DFT results

| compound | symmetry | system | method | remark | energy of formation [eV] |
|---|---|---|---|---|---|
| tetragonal digallium pentatelluride | I4/m, tetragonal | neutral H interstitial, 28-atom simulation cell, Te-rich chemical potentials | r²SCAN | - | 1.31 |
| orthorhombic W<sub>3</sub>MoTe<sub>8</sub> | Pmm2, orthorhombic | neutral W vacancy defect (site 1 of 3), 24 atoms per supercell, pure elements as reference | PET-MAD-S 1.6 (machine-learned potential) | doubtful: it includes the strain energy of another functional's geometry | 1.98 |
| Ti3O | P-31c | neutral B interstitial, 48-atom cell, Ti-rich | r2SCAN+rVV10 | - | -0.70 |
| trigonal Mo<sub>2</sub>STe<sub>3</sub> | P3m1, trigonal | neutral Mo vacancy defect (next to 3 S and 3 Te), 24 atoms per supercell, pure elements as reference | rev-vdW-DF2 | - | 3.66 |
| tetragonal SnSiO<sub>4</sub> | P-42<sub>1</sub>m, tetragonal | neutral O vacancy defect (3-fold site), 24 atoms per supercell, pure elements as reference | PBE | doubtful: it includes the strain energy of another functional's geometry | 3.55 |
| Hf<sub>3</sub>S<sub>5</sub>Te | - | neutral S vacancy defect (site 4 of 5) in a sheet, 27 atoms per supercell, pure elements as reference | PET-OMat-S (machine-learned potential) | - | 3.48 |
| hexagonal KCo<sub>2</sub>In<sub>9</sub> | P6/mmm, hexagonal | neutral In vacancy defect (10-fold site), 24 atoms per supercell, pure elements as reference | r²SCAN | - | 1.39 |
| orthorhombic Rh<sub>5</sub>Ga<sub>2</sub>As | Pbam, orthorhombic | neutral Rh vacancy defect (next to 2 As, 4 Ga and 8 Rh), 32 atoms per supercell, pure elements as reference | PBEsol | - | 1.26 |
| WMo3N4 | P-6m2 | neutral H interstitial, 32-atom cell, from the pure elements | vdW-DF-C09 | doubtful: it includes the strain energy of another functional's geometry | 1.45 |
| orthorhombic NbTi<sub>3</sub>Si<sub>4</sub> | Pmmm, orthorhombic | neutral antisite Nb on the Ti sublattice (next to 8 Si and 4 Ti), 32 atoms per supercell, pure elements as reference | PET-OMAD-S (machine-learned potential) | - | 0.39 |
| Sc3AlInN5 | Cm | neutral N vacancy (site 3 of 5), 30-atom cell, from the pure elements | MACE-MPA-0+D3(BJ) (machine-learned potential) | - | 2.92 |
| BaPbF6 | R-3m | neutral F interstitial, under +1.6% of biaxial strain in the (0001) plane, 24-atom cell, from the pure elements | PBEsol | - | 0.78 |
| hexagonal germanium carbide | P-6m2, hexagonal | neutral Ge vacancy defect, 36-atom simulation cell, Ge-rich chemical potentials | PET-OMat-S (machine-learned potential) | - | 3.46 |
| tetragonal divanadium hydride | I4<sub>1</sub>/amd, tetragonal | neutral vanadium vacancy defect, 24-atom simulation cell, H-rich chemical potentials | PET-OMAD-S (machine-learned potential) | - | 2.02 |
| Hf2Sn2S7Te | Cm | neutral Te interstitial, 24-atom cell, from the pure elements | BLYP | doubtful: it includes the strain energy of another functional's geometry | 1.95 |
| Ta3NbSi4C8 | I-4m2 | neutral Si-on-Ta antisite (site 2 of 2), 32-atom cell, from the pure elements | WC | doubtful: it includes the strain energy of another functional's geometry | -0.82 |